At the r2SCAN ΔSCF on r2SCAN+rVV10 geometries level, an O atom (bonded to C, and to Ti of the surface) of intact adsorbed EtCOOH on bare, unpassivated (100) TiN (adsorbed at an areal density of 0.86/nm²) (remark: its lab check passed, but had no case like this; at best metastable, as a reacted form is lower) shows an O 1s binding energy (referenced to the Fermi level, calibrated to one measured line) of 532.75 eV.
At the HSE06 ΔSCF on r2SCAN+rVV10 geometries level, a surface O atom (bonded to H and Si, and to Al of the adsorbate; donating an H bond to O; 0.1 Å below the adsorbate-free surface's top heavy atom) beside the adsorbed product of the step O-AlMe2* + H → O-AlMe* + CH4 (earlier: AlMe3 monomer binds at O-H and loses Me as CH4) on α-cristobalite SiO2(101) with 4.9 single silanols per nm² (coverage 0.61 per nm²) (remark: its lab check passed, but had no case like this; the product may have lower forms) shows an O 1s core ionization energy (relative to the vacuum level of the surface with no adsorbate, calibrated using one experimental peak) of 539.56 eV and an oxygen 1s core-electron binding energy shift (ΔCEBE) from the same level in the substrate of 1.61 eV.